First-principles data

aminated monoclinic HfO2(001), with 3.8 bridging NH2 and 3.8 bridging OH per nm², then modified (added HCl: 1.9 per nm²), recoil ejection of HfCl from the surface, whole-group outward normal kick of HfCl (shared ligands counted), surface bonds 6 Hf-O + 1 Cl-Hf, Hf depth 3.18 Å below the highest atom, 1.06 nm² cell at 0 K / r²SCAN / mean Hf–O anchoring bond length, pre-kick: 2.14 angstrom / d(Cl–Hf) for the bond to the surface before the kick: 2.62 angstrom / r(Hf–Cl) within the group, before the kick: 2.77 angstrom / pre-recoil total Bader charge of the fragment: 1.88 e / Bader partial charge on the recoil hafnium atom before it is kicked: 2.60 e / average Bader charge on the bonded Hf neighbours prior to recoil: 2.61 e